Simulation summary

r2SCAN+rVV10 predicts that a Re-for-As substitution in α-arsenic triselenide (occupying 4e with 3 Se neighbours at an average 2.43 Å) has a nearest-neighbour Re–Se distance, charge state 0 of 2.31 Å, a displacement of Re from the lattice site in charge state 0 of 0.74 Å, a nearest-neighbour Re–As distance, charge state -1 of 2.41 Å, a displacement of Re from the lattice site in charge state -1 of 0.72 Å, a nearest-neighbour Re–As distance, charge state -2 of 2.40 Å and a displacement of Re from the lattice site in charge state -2 of 0.63 Å.